amorphous Nb2O5, reaction Nb-O + H2S → Nb-SH + H-O of one molecule with one Nb-O bond, lowest found in a search over such bonds
functional: r2SCAN on r2SCAN+rVV10 geometries
remark: barely checked against measurements; a learned potential made the glass; probably about 0.2 eV too low, to judge by coupled cluster on molecules; the search is unsure in glasses with a metal; the molecule may have easier ways to react; the attacked bond doesn't fully break; a higher saddle may lie on the way
transition-state energy (relative to the free gas and the empty glass): 0.36 eV

In₂O₃ with an amorphous structure, reaction In-O + NH3 → In-NH2 + H-O of one molecule with one In-O bond, one representative bond of length 2.24 Å between the attacked In (bound to 6 O) and the departing O (bound to 4 In, at 99°, 100° and 103° to the bond)
functional: PBE0-D3(BJ) on r2SCAN+rVV10 geometries
remark: barely checked against measurements; a learned potential made the glass; other bonds change too; probably about 0.2 eV too low, to judge by coupled cluster on molecules; the search is unsure in glasses with a metal; the attacked bond doesn't fully break; includes a lasting rearrangement of the glass
transition-state energy (relative to the free gas and the empty glass): 2.83 eV

hydroxylated anatase TiO₂(001) surface with a terminal OH density of 4.7 nm⁻², reaction O-H* + TiCp(NMe2)3 → O-Ti(NMe2)3* + CpH (first ligand exchange), A = 1.28 nm² per surface cell
functional: RPBE//r2SCAN+rVV10
remark: r2SCAN+rVV10 missed its lab check on barriers; a barrierless path may exist; a lower path may exist
transition-state energy (relative to the separated reactants): 1.83 eV

SiO₂(101) surface (α-cristobalite) bearing 4.9 OH/nm² as single silanols, reaction O-H* + Co(iPr-amd)2 → O-Co(iPr-amd)* + HiPr-amd (first ligand exchange; iPr-amd = N,N'-diisopropylacetamidinato), A = 1.63 nm² per surface cell
functional: r2SCAN+rVV10
remark: this method missed its lab check on barriers; a spin crossing wasn't calculated
transition-state energy (relative to the separated reactants): -1.04 eV
reverse barrier (from the adsorbed products): 0.92 eV
overall barrier (largest rise from any state to a later one, desorption included): 1.44 eV

amorphous ZnSnO3, reaction Zn-O + H2 → Zn-H + H-O of one molecule with one Zn-O bond, at one 2.07 Å bond picked for a low transition state, with the attacked Zn bonded to 4 O, and the leaving O to 3 Zn and 1 Sn at angles of 97°, 111° and 125° to the bond
functional: r2SCAN+rVV10
remark: barely checked against measurements; a learned potential made the glass; probably about 0.2 eV too low, to judge by coupled cluster on molecules; the search is unsure in glasses with a metal; reducing the cations instead may be far more favourable; includes a lasting rearrangement of the glass
transition-state energy (relative to the free gas and the empty glass): 0.76 eV

borophosphosilicate glass with three B and two P to 14 Si (modelled as Si28B6P4O75), reaction Si-O + HCl → Si-Cl + H-O of one molecule with one Si-O bond, at one 1.61 Å bond picked as typical, with the attacked Si bonded to 4 O, and the leaving O to 2 Si at an angle of 150° to the bond
functional: PBE0-D3(BJ) on r2SCAN+rVV10 geometries
remark: barely checked against measurements; the glass is a bond-switching model; probably about 0.2 eV too low, to judge by coupled cluster on molecules
transition-state energy (relative to the free gas and the empty glass): 1.61 eV
activation barrier (from the molecule's lowest state beside the bond): 1.96 eV

silicon-rich hydrogenated amorphous silicon nitride (SiN:H) with 13% H (modelled as Si52N56H16), reaction Si-Si + NH3 → Si-NH2 + H-Si of one molecule with one Si-Si bond, at one 2.6 Å bond picked for a low transition state, with the attacked Si bonded to 2 N and 2 Si, and the leaving Si to 1 N and 3 Si at angles of 109°, 112° and 126° to the bond
functional: PBE0-D3(BJ) on r2SCAN+rVV10 geometries
remark: barely checked against measurements; the glass is a bond-switching model; probably about 0.2 eV too low, to judge by coupled cluster on molecules; a higher saddle may lie on the way
transition-state energy (relative to the free gas and the empty glass): 0.35 eV
activation barrier (from the molecule's lowest state beside the bond): 1.01 eV

amorphous Zr2Al2O7, reaction Al-O + H2 → Al-H + H-O of one molecule with one Al-O bond, at one 1.83 Å bond picked as typical, with the attacked Al bonded to 5 O, and the leaving O to 2 Al and 1 Zr at angles of 105° and 152° to the bond
functional: r2SCAN+rVV10
remark: barely checked against measurements; a learned potential made the glass; other bonds change too; probably about 0.2 eV too low, to judge by coupled cluster on molecules; the search is unsure in glasses with a metal
transition-state energy (relative to the free gas and the empty glass): 2.06 eV
activation barrier (from the molecule's lowest state beside the bond): 1.47 eV

amorphous GeS2, reaction S-S + HBr → S-Br + H-S of one molecule with one S-S bond, at one 2.06 Å bond picked for a low product, with the attacked S bonded to 1 S and 1 Ge, and the leaving S to 1 S and 1 Ge at an angle of 114° to the bond
functional: rev-vdW-DF2 on r2SCAN+rVV10 geometries
remark: barely checked against measurements; a learned potential made the glass; probably about 0.2 eV too low, to judge by coupled cluster on molecules
transition-state energy (relative to the free gas and the empty glass): 1.09 eV
activation barrier (from the molecule's lowest state beside the bond): 1.61 eV

clean InN(0001)-2×2 with In adatoms, reaction N2H4(g) → N2H3* + H* (dissociative adsorption; N2H3 goes to the In rest atom and H to the In adatom) at an adatom and the nearest rest atom (bare In and bare In), 1.30 nm² cell
functional: r2SCAN+rVV10
remark: this method missed its lab check on barriers; its electronic state is in doubt
transition-state energy (relative to the separated reactants): -0.32 eV
reverse barrier: 0.87 eV

HfSiO₄ with an amorphous structure, reaction Si-O + HBr → Si-Br + H-O of one molecule with one Si-O bond, single site chosen for a low-energy TS and product: bond length 1.6 Å, Si under attack bound to 4 O, departing O bound to 2 Si with a bond angle of 130°
functional: r2SCAN on r2SCAN+rVV10 geometries
remark: barely checked against measurements; a learned potential made the glass; other bonds change too; probably about 0.2 eV too low, to judge by coupled cluster on molecules; the search is unsure in glasses with a metal; the highest of 2 saddles; the attacked bond doesn't fully break; a higher saddle may lie on the way
transition-state energy (relative to the free gas and the empty glass): 0.87 eV

(0001) surface of β-Si₃N₄ terminated by NH₂ (6.0 nm⁻²) and NH (6.0 nm⁻²), etch step (*N)2(*NH)Si(CF3) + HCl(g) → (*N)2(*NH)SiCl + CHF3(g) (HCl replacing CF3), simulation cell of 1.50 nm²
functional: HSE06-D3(BJ)//r2SCAN+rVV10 with a ωB97M-V cluster correction
remark: r2SCAN+rVV10 missed its lab check on barriers; a higher saddle may lie on the way
transition-state energy (relative to the separated reactants): 2.25 eV

amorphous TeO2, reaction Te-O + NH3 → Te-NH2 + H-O of one molecule with one Te-O bond, at one 1.99 Å bond picked as typical, with the attacked Te bonded to 4 O, and the leaving O to 2 Te at an angle of 126° to the bond
functional: rev-vdW-DF2 on r2SCAN+rVV10 geometries
remark: barely checked against measurements; a learned potential made the glass; probably about 0.2 eV too low, to judge by coupled cluster on molecules; a higher saddle may lie on the way
transition-state energy (relative to the free gas and the empty glass): 1.17 eV
activation barrier (from the molecule's lowest state beside the bond): 1.44 eV

(NH₂ + H)/Si(100)-(2×1) (one pair on each dimer, every NH₂ on the same side of the row), etch step (*Si)2(*SiH)Si(NH2) + HBr(g) → (*Si)2SiBr(NH2) + *SiH2 (HBr breaking the Si-Si dimer bond), simulation cell of 1.18 nm²
functional: HSE06-D3(BJ)//r2SCAN+rVV10 with a ωB97M-V cluster correction
remark: r2SCAN+rVV10 missed its lab check on barriers; a higher saddle may lie on the way
transition-state energy (relative to the separated reactants): 0.65 eV
reverse barrier: 1.89 eV

Hf₂Si₂O₅N₂ with an amorphous structure, reaction Hf-O + NH3 → Hf-NH2 + H-O of one molecule with one Hf-O bond, one site picked for a low-lying product, d(Hf–O) = 1.96 Å, ∠Hf–O–Hf = 147°, attacked Hf bound to 6 O, leaving O to 2 Hf
functional: PBE0-D3(BJ) on r2SCAN+rVV10 geometries
remark: barely checked against measurements; a learned potential made the glass; other bonds change too; probably about 0.2 eV too low, to judge by coupled cluster on molecules; the search is unsure in glasses with a metal; the attacked bond doesn't fully break
transition-state energy (relative to the free gas and the empty glass): -0.18 eV

a-SiO₂ (1 OH per 6 Si, Si₃₆O₇₅H₆ supercell), reaction Si-O + H2S → Si-SH + H-O of one molecule with one Si-O bond, for cleavage of one 1.63 Å bond selected for a low transition-state energy, where the attacked Si has 4 O neighbors and the departing O has 2 Si neighbors, with an Si–O–Si angle of 136°
functional: rev-vdW-DF2 on r2SCAN+rVV10 geometries
remark: barely checked against measurements; the glass is a bond-switching model; probably about 0.2 eV too low, to judge by coupled cluster on molecules
transition-state energy (relative to the free gas and the empty glass): 0.89 eV
activation barrier (from the molecule's lowest state beside the bond): 1.22 eV

bare Cu(100), reaction CoCp(CO)2 → Co(C5H5)(CO)* + CO* (dissociative adsorption), 1.01 nm² cell
functional: r2SCAN+rVV10
remark: this method missed its lab check on barriers; a higher saddle may lie on the way; a structure isn't fully relaxed
transition-state energy (relative to the separated reactants): -1.48 eV
reverse barrier: 0.52 eV

SnO₂ with an amorphous structure, reaction Sn-O + CH3OH → Sn-OCH3 + H-O of one molecule with one Sn-O bond, for cleavage of one 1.92 Å bond selected for a low transition-state energy, where the attacked Sn has 6 O neighbors and the departing O has 2 Sn neighbors, with an Sn–O–Sn angle of 140°
functional: rev-vdW-DF2 on r2SCAN+rVV10 geometries
remark: barely checked against measurements; a learned potential made the glass; other bonds change too; probably about 0.2 eV too low, to judge by coupled cluster on molecules; the search is unsure in glasses with a metal; the attacked bond doesn't fully break
transition-state energy (relative to the free gas and the empty glass): 1.33 eV

Ge(100) 2×1 with both atoms of every dimer bearing one F, etch step (*Ge)GeF3 + Br(g) → *Ge• + GeBrF3(g) (Br• breaking the last Ge-Ge back bond; once the site has reacted with 2 F2), surface area of 1.28 nm² per cell
functional: rev-vdW-DF2//r2SCAN+rVV10
remark: r2SCAN+rVV10 missed its lab check on barriers; a barrierless path may exist; any barrier to the etchant's arrival is left out; its electronic state is in doubt; semilocal DFT tends to lower or remove radicals' barriers; the saddle covers only a later part of the step; without the halogen atom's spin-orbit coupling
transition-state energy (relative to the separated reactants): -1.29 eV

InGaZnO₄ with an amorphous structure, reaction Ga-O + H2O → Ga-OH + H-O of one molecule with one Ga-O bond, representative 1.87 Å Ga–O bond, attacked Ga with 5 O neighbours, leaving O with 1 Ga, 2 Zn, 1 In at 103°, 106°, 131° to the bond
functional: r2SCAN on r2SCAN+rVV10 geometries
remark: barely checked against measurements; a learned potential made the glass; other bonds change too; probably about 0.2 eV too low, to judge by coupled cluster on molecules; the search is unsure in glasses with a metal; the attacked bond doesn't fully break
transition-state energy (relative to the free gas and the empty glass): 1.15 eV

H-free amorphous silicon oxycarbide with 9 at.% C (Si₄₂C₁₀O₆₄ model), reaction Si-C + HCl → Si-Cl + H-C of one molecule with one Si-C bond, attack at Si bearing 2 O and 2 C, at one 1.97 Å bond selected for a low-energy TS, leaving C attached to 4 Si with its other bonds at 84°, 104° and 129° to this one
functional: rev-vdW-DF2 on r2SCAN+rVV10 geometries
remark: barely checked against measurements; the glass is a bond-switching model; probably about 0.2 eV too low, to judge by coupled cluster on molecules
transition-state energy (relative to the free gas and the empty glass): 1.19 eV
activation barrier (from the molecule's lowest state beside the bond): 1.46 eV

amorphous SiC:H with a hydrogen content of 42 at.% (simulation cell Si₄₀C₄₄H₆₀), reaction Si-CH3 + H2S → Si-SH + CH4 of one molecule with one Si-CH3 bond, at one 1.85 Å bond chosen for a low-lying TS, where the attacked Si has 4 C neighbors and the leaving C has 3 H and 1 Si, at 105°, 111° and 116° to the bond
functional: r2SCAN+rVV10
remark: barely checked against measurements; the glass is a bond-switching model; probably about 0.2 eV too low, to judge by coupled cluster on molecules
transition-state energy (relative to the free gas and the empty glass): 1.91 eV
activation barrier (from the molecule's lowest state beside the bond): 1.83 eV

amorphous SiBCN network in which 8% of the atoms are hydrogen (simulation cell Si₂₈B₂₄N₅₄C₈H₁₀), reaction B-N + CH3OH → B-OCH3 + H-N of one molecule with one B-N bond, cleaving one typical 1.51 Å bond, attacked B center with 2 N and 1 C ligands, leaving N linked to 1 B and 2 Si, angles to the bond at the leaving atom 124° and 140°
functional: PBE0-D3(BJ) on r2SCAN+rVV10 geometries
remark: barely checked against measurements; the glass is a bond-switching model; this glass's gap and easiest reactions may be those of defects; probably about 0.2 eV too low, to judge by coupled cluster on molecules; the attacked bond doesn't fully break
transition-state energy (relative to the free gas and the empty glass): 2.01 eV
activation barrier (from the molecule's lowest state beside the bond): 2.65 eV

amorphous GeSe, reaction Ge-Se + HCl → Ge-Cl + H-Se of one molecule with one Ge-Se bond, mean over 3 typical bonds
functional: r2SCAN on r2SCAN+rVV10 geometries
remark: barely checked against measurements; a learned potential made the glass; probably about 0.2 eV too low, to judge by coupled cluster on molecules; many such bonds gave no path; at some sites the attacked bond doesn't fully break; at some sites a higher saddle may lie on the way
transition-state energy (relative to the free gas and the empty glass): 1.31 eV
activation barrier (from the molecule's lowest state beside the bond): 0.87 eV

Si₃₀C₁₀O₅₅H₃₀ model of organosilicate glass (SiCOH) with a methyl-to-silicon ratio of 1:3, reaction Si-O + CH3OH → Si-OCH3 + H-O of one molecule with one Si-O bond, for one representative 1.62 Å Si–O bond, attacked Si coordinated by 4 O, leaving O by 2 Si, Si–O–Si angle 136°
functional: r2SCAN on r2SCAN+rVV10 geometries
remark: barely checked against measurements; the glass is a bond-switching model; probably about 0.2 eV too low, to judge by coupled cluster on molecules; the highest of 2 saddles
transition-state energy (relative to the free gas and the empty glass): 1.82 eV
activation barrier (from the molecule's lowest state beside the bond): 1.54 eV

Zn₂SiO₄ with an amorphous structure, reaction Si-O + NH3 → Si-NH2 + H-O of one molecule with one Si-O bond, minimum over the sampled bonds of this type
functional: r2SCAN on r2SCAN+rVV10 geometries
remark: barely checked against measurements; a learned potential made the glass; probably about 0.2 eV too low, to judge by coupled cluster on molecules; the search is unsure in glasses with a metal; includes a lasting rearrangement of the glass
transition-state energy (relative to the free gas and the empty glass): 0.57 eV

OSG (SiCOH) with one methyl group per Si atom (modeled as Si₂₂C₂₂O₃₃H₆₆), reaction Si-O + CH3OH → Si-OCH3 + H-O of one molecule with one Si-O bond, minimum over the sampled bonds of this type
functional: r2SCAN+rVV10
remark: barely checked against measurements; the glass is a bond-switching model; probably about 0.2 eV too low, to judge by coupled cluster on molecules
transition-state energy (relative to the free gas and the empty glass): 0.95 eV

GeO₂ with an amorphous structure, reaction Ge-O + HBr → Ge-Br + H-O of one molecule with one Ge-O bond, minimum over the sampled bonds of this type
functional: r2SCAN+rVV10
remark: barely checked against measurements; a learned potential made the glass; probably about 0.2 eV too low, to judge by coupled cluster on molecules; the attacked bond doesn't fully break; a higher saddle may lie on the way
transition-state energy (relative to the free gas and the empty glass): -0.11 eV

amorphous GeSe2, reaction Se-Se + CH3OH → Se-OCH3 + H-Se of one molecule with one Se-Se bond, mean over 3 typical bonds
functional: r2SCAN+rVV10
remark: barely checked against measurements; a learned potential made the glass; probably about 0.2 eV too low, to judge by coupled cluster on molecules; at some sites it includes a lasting rearrangement of the glass
transition-state energy (relative to the free gas and the empty glass): 1.96 eV

Si₀.₅Ge₀.₅(100)-(2×1) with one Cl per dimer atom, etch step (*Ge)(*Si)GeCl2 + Cl(g) → (*Ge)GeCl3 + *Si• (Cl• breaking the Ge-Si back bond, from the Ge side; once the site has reacted with 1 Cl2), at a site where one Ge atom starts bonded to Cl at 2.18, Cl at 2.27, Si at 2.44, Ge at 2.53 Å, 1.22 nm² cell
functional: RPBE//r2SCAN+rVV10
remark: r2SCAN+rVV10 missed its lab check on barriers; includes the strain of a crowded layer; one random arrangement of the alloy; semilocal DFT tends to lower or remove radicals' barriers; the path was followed in a higher electronic state; the saddle may be that of another motion; without the halogen atom's spin-orbit coupling
transition-state energy (relative to the separated reactants): 0.39 eV

Al₃O₃N with an amorphous structure, reaction Al-N + NH3 → Al-NH2 + H-N of one molecule with one Al-N bond, at one 1.88 Å bond picked for a low transition state and for a low product, with the attacked Al bonded to 4 O and 1 N, and the leaving N to 4 Al at angles of 89°, 109° and 110° to the bond
functional: r2SCAN on r2SCAN+rVV10 geometries
remark: barely checked against measurements; a learned potential made the glass; other bonds change too; probably about 0.2 eV too low, to judge by coupled cluster on molecules; the search is unsure in glasses with a metal; the attacked bond doesn't fully break
transition-state energy (relative to the free gas and the empty glass): 1.57 eV

amorphous SiOCN network in which 11% of the atoms are hydrogen (simulation cell Si₄₀O₄₀N₁₈C₁₀H₁₄), reaction Si-N + H2S → Si-SH + H-N of one molecule with one Si-N bond, minimum over the sampled bonds of this type
functional: PBE0-D3(BJ) on r2SCAN+rVV10 geometries
remark: barely checked against measurements; the glass is a bond-switching model; probably about 0.2 eV too low, to judge by coupled cluster on molecules; the attacked bond doesn't fully break
transition-state energy (relative to the free gas and the empty glass): 0.06 eV